PbTi2O6 in No. 12 | r2SCAN | κL along the highest-κ direction at 300 K (r2SCAN, BTE) 7.17 W/m·K
TbZnPO in No. 129 | r2SCAN | ΔEf -2.1 eV per atom
SrNb2O4 in No. 57 | r2SCANh | calculated direct gap Eg^dir 2.19 eV | calculated SOC-corrected band gap 1.86 eV | volumetric mass density 6.02 g/cm^3 | decomposition energy (negative if stable) -34 meV/atom
molybdenum ditelluride in No. 160 | a model fitted to full electron-phonon transport (PBEsol, on bands fitted to HSE06's, with spin-orbit coupling) | p-type PF_max (averaged over directions, model fitted to full electron-phonon matrix elements) 7.1 μW/(cm K²)